transition-state theory on optB88-vdW//r2SCAN+rVV10 predicts that the reaction MoOCl4 → MoOCl3* + Cl* at a full inhibitor layer of butylphosphonic acid (bound by BuPO3H2 → PC4H10O3* + ½ H2; 5.4 per nm²) on clean W(110) surface (1.48 nm² surface unit cell, gas-phase pressure of 10 Pa) (remark: not checked against measurements; each molecule is taken to wait as the bound ion; from a constrained structure, not a true saddle; includes a rearrangement of the surface; the inhibitors move aside, over an unknown barrier; the top may be a constrained point on the way into the layer; with estimated vibrations) has a log10(k_rev/s⁻¹) at 400 °C of 9.4.

transition-state theory on rev-vdW-DF2//r2SCAN+rVV10 predicts that the reaction Hf(NMe2)4 → C8H23HfN4* + H* (by C-H scission; Hf(NMe2)4 = tetrakis(dimethylamido)hafnium) at a full inhibitor layer of CF3COOH (bound by CF3COOH → C2O2F3* + ½ H2; 6.3 per nm²), less one molecule per cell, on bare Ru(0001) (1.57 nm² cell, gas at 10 Pa) (remark: not checked against measurements; with estimated vibrations) has a log10(k_rev/s⁻¹) at 250 °C of 0.8 and a log10 of the reactive sticking probability at 250 °C of -15.7.

transition-state theory on rev-vdW-DF2//r2SCAN+rVV10 predicts that the reaction C2F3O* → CF3* + CO* at a full inhibitor layer of CF3COOH (bound by CF3COOH → C2OF3* + O* + ½ H2; 3.9 per nm²) on clean Mo(110) surface (simulation cell cross-section 1.54 nm²) (remark: r2SCAN+rVV10 missed its lab check on layers' densities and losses; the products may lie far above their lowest places) has a log10(k_rev/s⁻¹) at 250 °C of 9.2.

transition-state theory on r2SCAN+rVV10 gives the reaction [C4H9O3P]H* + Hf(NMe2)4 → [C4H9O3P]Hf(NMe2)3* + HNMe2 (Hf(NMe2)4 = tetrakis(dimethylamido)hafnium) at a full inhibitor layer of butylphosphonic acid (bound by BuPO3H2 + OH* → PC4H10O3* + H2O; 5.4 per nm²) on OH-terminated amorphous Al2O3 (7.2 OH nm⁻²) (1.11 nm² surface unit cell, gas-phase pressure of 10 Pa) (remark: not checked against measurements; a chelated product may be lower; a product has no bond to the surface, and might desorb; from a constrained structure, not a true saddle; one patch of a glass that a learned potential made; other bonds change too; the reference layer relaxed to a lower form; the slab has a lower form; the top may be a constrained point on the way into the layer; with estimated vibrations) a log10(k_rev/s⁻¹) at 250 °C of -0.6.

transition-state theory on r2SCAN+rVV10 gives the reaction [C6H6N]* + MoOCl4 → Cl* + [C6H6N]MoOCl3 at a full inhibitor layer of aniline (bound by aniline → C6H6N* + ½ H2; 4.5 per nm²) on clean TiN (100) facet (1.78 nm² surface unit cell, gas-phase pressure of 10 Pa) (remark: not checked against measurements; an unconfirmed saddle; other bonds change too; with estimated vibrations) a log10(k_rev/s⁻¹) at 400 °C of 9.7 and a log10 of the reactive sticking probability at 400 °C of 0.0.

transition-state theory on optB88-vdW//r2SCAN+rVV10 predicts that the reaction MoF6 → MoF5* + F* (with one of the surface's O pulled off it and onto the Mo in the product's settled form) on a-HfO2 surface covered with fluorine at 6.7 atoms/nm² (1.19 nm² surface unit cell, gas-phase pressure of 10 Pa) (remark: r2SCAN+rVV10 missed its lab check on sticking probabilities; one patch of a glass that a learned potential made; the slab has a lower form) has a log10(k_rev/s⁻¹) at 250 °C of 3.6.

transition-state theory on rev-vdW-DF2//r2SCAN+rVV10 predicts that the reaction RuEt(CO)2* + H2 → RuH(CO)2* + C2H6 on methylated amorphous SiO2 (a model of SiOCH), with 2.8 Si-CH3 and 1.4 OH per nm², carrying the product of O-H* + RuCpEt(CO)2 → O-RuEt(CO)2* + CpH (1.45 nm² cell, gas at 10 Pa) (remark: not checked against measurements; one patch of a glass that a learned potential made; the slab may have a lower form) has a log10(k_rev/s⁻¹) at 250 °C of 4.6 and a log10 of the reactive sticking probability at 250 °C of -4.8.